First-principles data

harmonic transition-state theory on RPBE//rev-vdW-DF2 run on ZnI* → Zn* + I* on Mo(110) (remark: the path may rise further; the barrier may be far too high, as the path may not begin at the reactant's lowest pose; the path may not begin at the reactant's pose; only an estimate, as no saddle converged) finished: log10 of the backward rate constant in s⁻¹ (300 °C, per site at unit coverages) = 5.2
r2SCAN ΔSCF run on 4H-CSi, fluorine at an interstitial site (F_i), 4H polytype, charge -1, atom: Si with 1 F at 1.87 Å and 4 C at 1.91 to 1.94 Å, 1.9 Å from the defect (remark: such values missed their lab check; the frozen core may make Si's shifts 10 to 20% too large) finished: core-level Si 2p binding-energy shift (relative to the same site in the perfect crystal) = -0.25 eV, core-level Si 2p binding-energy shift (relative to the mean over Si's sites in the perfect crystal) = -0.23 eV, initial-state part of the Si 2p shift (relative to the same site in the perfect crystal) = -0.20 eV, final-state (screening) part of the Si 2p shift (relative to the same site in the perfect crystal) = -0.05 eV
rev-vdW-DF2//r2SCAN+rVV10 run on clean W(110), reaction [C4H11O3P]* + Mo(CO)6 → [C4H11O3P]Mo(CO)5* + CO at a full inhibitor layer of butylphosphonic acid (bound by BuPO3H2 → PC4H10O3* + ½ H2; 5.4 per nm²), slab cell with a surface area of 1.48 nm² (remark: not checked against measurements; from a constrained structure, not a true saddle) finished: transition-state energy (relative to the separated reactants) = 5.23 eV, activation barrier (from the adsorbed state) = 5.66 eV
PBEsol ΔSCF on r2SCAN+rVV10 geometries run on bare Cu(111), O atom (bonded to C and Hf; one of 2 alike) of intact adsorbed Hf(OMe)4, coverage 1.14 per nm² (remark: its lab check passed, but had no case like this; the hole is probably overscreened in this small cell; a charge-transfer final state, so the main line may lie higher) finished: core-level O 1s binding energy (from the Fermi level, calibrated to one measured line) = 531.34 eV
HSE06 on r2SCAN geometries run on amorphous InGaZnO4 with a low mass density of 5.53 g cm⁻³, O atom (bonded to 1 In and 2 Ga; 3.75 Å from the defect) at interstitial H (charge -1; as H on metal; nearest metals In at 1.9 Å, In at 2.0 Å, In at 3.6 Å, In at 3.7 Å and In at 3.7 Å) (remark: such values missed their lab check; a learned potential made the glass; usually not the lowest form at this charge) finished: quadrupole coupling C_Q of ¹⁷O = 5.60 MHz
a collision-limit estimate on ωB97M-V//PBE0-D3(BJ) run on gas-phase reaction LuBr3 → LuBr2 + Br (remark: not checked against measurements) finished: log10 of an upper bound on the high-pressure rate constant in s⁻¹ (200 °C) = -31.2, log10 of an upper bound on the high-pressure rate constant in s⁻¹ (300 °C) = -22.7, log10 of an upper bound on the high-pressure rate constant in s⁻¹ (400 °C) = -16.8
PBEsol run on rutile polymorph of TiO2, (110) film strained 25% of the way to the lattice of IrO2, space group Cmm2, the ideal rutile cell's axes a ≤ b, single domain at 0 K and fixed strain (remark: the same calculation in r2SCAN+rVV10 missed its lab check; functionals disagree on whether it's polar; the cell is polar, so this may be a frozen ferroelectric's response; undoped rutile TiO2 comes out much too soft) finished: lowest principal static permittivity = 213, middle principal static permittivity = 250, highest principal static permittivity = 263
r2SCAN on r2SCAN+rVV10 geometries run on hydroxylated MgO(111), with 13.1 bridging OH per nm², Ti atom (bonded to 4 Cl, and to O of the surface) of intact adsorbed TiCl4, coverage 1.09 per nm² (remark: a bond of the surface opens) finished: Bader charge of Ti (ground state) = 2.10 e